DFT results

With one-shot HSE06 on r2SCAN+rVV10 orbitals and geometries, we obtain for an unsupported 8-cation-layer (011) slab cleaved from ferroelectric o-Hf₀.₅Zr₀.₅O₂ (Pca21) (polar axis c, Hf and Zr in alternate planes, with 1 × (O replaced by N on the positive face and H⁺ added on the negative face) per 37 Å² cell) (remark: not checked against measurements; rough, as the bare film leaves this phase) a reaction energy per pair of surface charges added to the bare film, consuming NH₃ and releasing H₂O (negative = favorable) of 2.296 eV.

With r2SCAN+rVV10, we obtain for a free-standing (001) film of 6 cation layers cut from tetragonal (P42/nmc) ZrO2 (indexed on a 3.6 × 3.6 × 5.2 Å cell, with 3 H2O taken up on each face per 26 Å² cell) (remark: this method missed its lab check; the film left that phase as it relaxed, and what it became depends on the search) a ΔE per adsorbed H₂O with respect to the clean film (negative when adsorption is favored) of -1.180 eV.

With HSE06 on r2SCAN+rVV10 geometries, we obtain for an isolated slab with 6 metal-atom layers built from bulk P42/nmc HfO₂ in the (110) orientation (3.6 × 3.6 × 5.2 Å cell setting, surface peroxide formed by adding 2 O per face per 26 Å² cell) (remark: not checked against measurements; the bare film was held to its symmetry) an adsorption energy per O atom as peroxide, relative to the bare film and O₂ (negative if favorable) of 0.123 eV and an ionization energy shift with respect to the bare film (referenced to the bulk band edge, average of both faces) of 0.19 eV.